Simulation summary

LaYO3(110) covered by ZrTe(10-11) by r²SCAN+rVV10 -> shortest distance across 1.99 Å, interface dipole 2.18 eV
ZrS2(0001) covered by WSi2(001) by r²SCAN+rVV10 -> shortest distance across 2.20 Å, interface dipole -0.75 eV